DFT results

Cs₃Ni₂O₄Rb [Amm2] / r2SCAN meta-GGA / volume 25.4 Å³/atom
ZrAgGa2 [P4/mmm], +1.5% biaxial strain in the (001) plane / DFT (PBEsol) (remark: without LO-TO splitting) / highest zone-center phonon 219 cm-1
ScY2AlO6 [C2/m] / MACE-MPA-0 (machine-learned potential) / volume 11.6 Å³/atom
Ge₄N₈SiSn [Pm] / DFT (PBEsol) (remark: doubtful: two programs disagree under PBEsol) / formation energy -0.20 eV/atom
CGe₉ [R3m], on the lattice of Si9C / r2SCAN meta-GGA (remark: without LO-TO splitting) / highest zone-center phonon 700 cm-1
Fe₃Ga₂Ni₃ [Fmmm] / DFT-LDA (remark: doubtful: it includes the strain energy of another functional's geometry) / energy of mixing from Fe3Ga and Ni3Ga in the Pm-3m structure 60.80 meV/atom
GaRhRuTa [F4̄3m] / WC / computed band gap 0.00 eV
AlGa3Se4F4 [P3m1] / rVV10 / formation energy -1.54 eV/atom
Mg₅STe₄ [R3m] / r2SCAN meta-GGA / formation energy -1.14 eV/atom
Cs₄SeTe [P4/mmm] / HISS+SOC / volume 54.3 Å³/atom
Sr2CdO3 [P-3m1] / DFT-LDA / volume 14.7 Å³/atom
As₄Cd₃HgSb₄ [R3m] / HSE06 hybrid DFT / volume 25.6 Å³/atom
Cd₃S₂Te₂Zn [R3m] / PET-OMAD-S (machine-learned potential) / formation energy -0.49 eV/atom
HfLa₂O₇Zr [Cm], at 10 GPa / DFT (PBEsol) / lowest optical phonon at the zone centre (negative if imaginary) 103.1 cm⁻¹ / mean electronic relative permittivity 5.322 / long-wavelength refractive index (mean over directions) 2.307
GaAl2N3 [Imm2], at 12 GPa / BEEF-vdW / volume 10.4 Å³/atom
Ba₃H₄N₄Sr [Imm2] / TASK / hole mass (harmonic mean over directions) 0.911 m_e